Simulation summary

[optB88-vdW] BaSrCuGe [R3m], (11-20) surface, 4.3 Å film (remark: doubtful: it includes the strain energy of another functional's geometry): surface energy = 0.59 J/m²
[PBEsol] wolframite-type ScTaO4 [P2/c]: GH = 74.43 GPa, Young's modulus (Voigt–Reuss–Hill average) = 196.7 GPa, ν (Hill average) = 0.322, aggregate compressional wave velocity VP = 6.396 km s⁻¹, shear sound speed (polycrystalline) = 3.280 km s⁻¹, Debye temperature derived from elastic moduli = 483.2 K
[PBEsol] Sr2Pd3 [Cmce], (110) surface plane, slab thickness = 9.7 Å: surface energy = 1.09 J/m²
[SOGGA] CaPb2Te3 [P-3m1], (11-20) surface plane, slab thickness = 11.3 Å: electron affinity χ = 3.60 eV
[TM] BiSbSe2Te [P2_1/m]: effective mass of electrons = 0.16 m0
[vdW-DF-cx] ScRu2Ge2 [I4/mmm]: elastic tensor component C33 = 221.9 GPa, elastic tensor component C44 = 29.93 GPa, ν (Hill average) = 0.380
[PBEsol] U2RuC2 [I4/mmm], oxygen at the carbon position, 1 out of 10: a-axis lattice constant = 3.400 Å, unit-cell edge length c = 12.31 Å, mean distance between the dopant and its 6 nearest neighbours = 2.369 Å, atomic volume change ΔΩ/Ω0 = 0.131 %
[PET-MAD-S 1.6 (machine-learned potential)] W4Mo3C7 [P-6m2]: elastic tensor component C44 = 184.4 GPa, ν (Hill average) = 0.233
[PET-MAD-S 1.6+D3(BJ) (machine-learned potential)] NbS2F2 [P-1]: cell volume per atom = 16.4 Å3/atom
[r²SCAN+SOC] Lu2CAt2 [P-3m1], two-dimensional crystal, 3-layer: calculated Eg = 0.00 eV
[HSE06] 2H-ScCuO2 [P63/mmc], Ga substituting for Cu, 1 in 8: a-axis lattice constant = 3.231 Å, unit-cell edge length c = 11.49 Å, mean distance between the dopant and its 2 nearest neighbours = 2.030 Å, atomic volume change ΔΩ/Ω0 = 0.875 %
[r2SCAN] Y4Bi3 [I-43d], neutral interstitial bismuth, 28-atom host supercell, Y-rich regime: E_form = 5.20 eV